DFT results

| Compound | System | Functional | Result |
|---|---|---|---|
| gaseous NiCl2(cod)⁺ | doublet, rearranged, cation of: dichloro(1,5-cyclooctadiene)nickel | ωB97X-D3(BJ) | Hirshfeld charge on Ni 0.29 e; minimum Hirshfeld atomic charge q(Cl) -0.18 e; highest net charge on an individual chlorine atom from Hirshfeld population analysis 0.13 e; integrated spin density on the Ni atom (Hirshfeld partitioning) 1.20; min. Hirshfeld spin on one Cl atom 0.01; max. Hirshfeld spin on any one Cl atom 0.12 |
| gaseous Ni(iPr-amd)⁺ | triplet, cation of: (N,N'-diisopropylacetamidinato)nickel | ωB97X-D3(BJ) | Hirshfeld charge on Ni 0.49 e; Hirshfeld charge on the N,N'-diisopropylacetamidinato ligand 0.51 e; integrated spin density on the Ni atom (Hirshfeld partitioning) 1.26; Hirshfeld spin population on the N,N'-diisopropylacetamidinato ligand 0.74 |